Calculated properties

Within DFT-r2SCAN, Y6Ca2RaO12 (P-6) is found to have a B0 of 128 GPa.
Within DFT-r2SCAN, GaInZnO4 (R3m) is found to have a B0 of 181 GPa.
TaSc3N4 (P63/mmc) was studied in DFT-r2SCAN, where its B0 equals 252 GPa.
Within r²SCAN+U, PtVO4 (I41md) is found to have a B0 of 262 GPa.
NbSr5N5 (Pbcm) was studied in DFT-r2SCAN, where its B0 equals 78 GPa.
Fe2Ba2OS2F2 (I4/mmm) was studied in DFT-r2SCAN, where its B0 equals 75 GPa.
Within DFT-r2SCAN, In2Cu2TeS3 (C2) is found to have a B0 of 66 GPa.
Within DFT-r2SCAN, PdVTi2 (Fm-3m) is found to have a B0 of 137 GPa.
InFe2Y4Ge4 (C2/m) was studied in DFT-r2SCAN, where its B0 equals 86 GPa.
Within DFT-r2SCAN, Cu2MgIn2S5 (C2221) is found to have a B0 of 70 GPa.
pseudobrookite-type Ti2FeO5 was studied in r²SCAN+U, where its B0 equals 185 GPa.
BiSrSb (P21/m) was studied in r²SCAN+rVV10, where its B0 equals 35 GPa.
Cr3Li2SbO8 (P63mc) was studied in r²SCAN+U, where its B0 equals 164 GPa.
Al2TeSe2 (I41md) was studied in r²SCAN+rVV10, where its B0 equals 28 GPa.
Ti3InN (Pm-3m) was studied in DFT-r2SCAN, where its B0 equals 154 GPa.
InMnCuSe3 (P-4) was studied in r²SCAN+rVV10, where its B0 equals 61 GPa.
Zr9Co7In14 (Fm-3m) was studied in DFT-r2SCAN, where its B0 equals 107 GPa.
Within r²SCAN+rVV10, Zn5Ni (P-62m) is found to have a B0 of 125 GPa.
Sn2AgSe3 (P-3m1) was studied in r²SCAN+rVV10, where its B0 equals 65 GPa.
CuDyOSe (P4/nmm) was studied in r²SCAN+rVV10, where its B0 equals 98 GPa.
Within DFT-r2SCAN, Ag2MgSr (Pnma) is found to have a B0 of 39 GPa.
NbTaCu6Te8 (P-4m2) was studied in r²SCAN+rVV10, where its B0 equals 38 GPa.
Within DFT-r2SCAN, HgAg2GeTe4 (I-4) is found to have a B0 of 43 GPa.
YGe3 (Cmcm) was studied in DFT-PBEsol, where its B0 equals 83 GPa.
Within DFT-r2SCAN, K3BiO4 (P-1) is found to have a B0 of 38 GPa.
Cu2InAlSe3S (P1) was studied in DFT-r2SCAN, where its B0 equals 69 GPa.
GaSrP (Pnma) was studied in DFT-r2SCAN, where its B0 equals 51 GPa.
Within r²SCAN+rVV10, In3AgSb2Te2 (P-4m2) is found to have a B0 of 45 GPa.
Within r²SCAN+D4, AlSiSe (R-3m) is found to have a B0 of 37 GPa.
CeCdTl (P63/mmc) was studied in DFT-r2SCAN, where its B0 equals 53 GPa.
Within r²SCAN+rVV10, Sn2TeS (Pm) is found to have a B0 of 25 GPa.
Within DFT-r2SCAN, UMg3Ir4 (P4/mmm) is found to have a B0 of 162 GPa.